{"compound": "the reaction NH* → H* + N* on Rh(111) precovered with 7.9 NH per nm²", "system": "1.01 nm² cell", "method": "RPBE//rev-vdW-DF2", "remark": "the layer rearranges into a higher form than its reference, and a lower one may exist", "activation barrier from the adsorbed reactant [eV]": 1.18, "reverse activation barrier from the separately adsorbed products [eV]": 0.82, "energy of the transition state less that on the clean surface, both relative to the gas [eV]": 1.64}